Q: What does HSE06 on r2SCAN geometries give for an O atom (bonded to 2 Ga and 2 Zn; to 1 Ga and 2 Zn without the defect; 2.97 Å from the defect) at interstitial H (charge -1; as H on metal; nearest metals Zn at 1.7 Å, Zn at 1.8 Å, Ga at 3.0 Å, Ga at 3.0 Å and Zn at 3.2 Å) in glassy InGaZnO4 (remark: such values missed their lab check; a learned potential made the glass; usually not the lowest form at this charge)?
A: The C_Q(¹⁷O) is -3.49 MHz.